* MoW₃S₂Se₆ (space group P3m1), -0.75% biaxial strain in the (0001) plane: optPBE-vdW energy difference ΔE with respect to the unstrained lattice 1.758 meV atom⁻¹, avg. in-plane stress (+ = tension) -1.705 GPa
* SrCa3S4 (space group P4/mmm), +1.5% uniaxial strain along [110]: BEEF-vdW energy difference ΔE with respect to the unstrained lattice 1.638 meV atom⁻¹, stress along the uniaxial loading direction (positive for tension) 1.454 GPa
* CsPSSe₂ (space group Immm), +1.6% uniaxial strain along [100]: PBEsol+D3(BJ) (remark: doubtful: it relaxed to a cell whose proportions differ from the given one's by over 8%) energy difference ΔE with respect to the unstrained lattice 0.881 meV atom⁻¹, stress along the uniaxial loading direction (positive for tension) 0.737 GPa
* AgPdY₂ (space group P4/mmm), -2% biaxial strain in the (110) plane: optB88-vdW energy difference ΔE with respect to the unstrained lattice 7.130 meV atom⁻¹, avg. in-plane stress (+ = tension) -2.471 GPa
* Ba2As (space group I4/mmm), +3% biaxial strain in the (100) plane, other dimensions held: MACE-MPA-0 (machine-learned potential) energy difference ΔE with respect to the unstrained lattice 14.09 meV atom⁻¹, avg. in-plane stress (+ = tension) 1.820 GPa
* Ruddlesden–Popper Sr3Ti2O7 (space group I4/mmm), +2.25% shear strain between [100] and [001]: DFT (PBEsol) energy difference ΔE with respect to the unstrained lattice 1.602 meV atom⁻¹, σ_shear 1.792 GPa
* Ruddlesden-Popper Ba2SnO4 (space group I4/mmm), -1% uniaxial strain along [001]: rigid-ion Morse (force field) energy difference ΔE with respect to the unstrained lattice 0.809 meV atom⁻¹, stress along the uniaxial loading direction (positive for tension) -1.614 GPa
* AlRu₂Sc₂ (space group Immm), +1.6% biaxial strain in the (001) plane, other dimensions held: PET-OMat-S (machine-learned potential) energy difference ΔE with respect to the unstrained lattice 9.024 meV atom⁻¹, avg. in-plane stress (+ = tension) 4.893 GPa